Computed values

crystal	space group	case	method	result
tetragonal NbTeF2	P4/mmm	(001) in-plane biaxial strain of +3.6%	DFT-PBEsol	lowest Γ-point phonon frequency excluding acoustic modes (imaginary reported as negative) 68.35 cm⁻¹
trigonal AlGaCu2O4	P-3m1	-	rSCAN	mean atomic volume 10.5 Å3/atom
GaAlSb2	P3m1	-	DFT (r2SCAN)	theoretical band-gap energy 0.58 eV
tetragonal Nb2ZrPb3O9	P4/mmm	(001) in-plane biaxial strain of -2%	DFT-PBEsol	near-Fermi-level density of states (DOS, window half-width ≈ 0.4 eV) 0.285 states/eV per atom; energy relative to the unstrained structure 14.46 meV atom⁻¹; mean in-plane normal stress in the tension-positive convention -8.583 GPa